Computed values

Within PBEsol on HSE06 geometries, a scandium atom occupying an aluminum lattice site next to a nitrogen monovacancy in wurtzite aluminium nitride (charge +2, spin 1/2, about Cs symmetry, nucleus: Al with 3 N at 1.82 to 1.84 Å, 3.25 Å from the atom with the most spin, mean of 2 alike) is found to have a ²⁷Al C_Q of 22.6 MHz and a Voronoi spin population of the atom of 0.201 electrons.